Calculated properties

alpha-Si3N4, Ce on the Si site (Ce_{Si}), on the 6c site with 4 N neighbours at a mean 1.74 Å; DFT-HSE06 (remark: this charge state isn't settled); distance from the Ce atom to its nearest neighbour, N (charge +2) 2.04 Å; displacement of the Ce atom from the lattice site (charge +2) 0.48 Å; distance from the Ce atom to its nearest neighbour, N (charge 0) 2.09 Å; displacement of the Ce atom from the lattice site (charge 0) 0.22 Å; distance from the Ce atom to its nearest neighbour, N (charge -1) 2.28 Å; displacement of the Ce atom from the lattice site (charge -1) 2.16 Å
h-BN [No. 194], Ce on the B site (Ce_{B}); DFT-HSE06; distance from the Ce atom to its nearest neighbour, N (charge -2) 2.27 Å; displacement of the Ce atom from the lattice site (charge -2) 1.25 Å